DFT results

| Formula | Symmetry | System | Functional | Theoretical E_g^dir [eV] |
|---|---|---|---|---|
| Al3AsSb2 | I-4m2 | +3% uniaxial deformation along [001], cell otherwise fixed | HSE06 | 1.516 |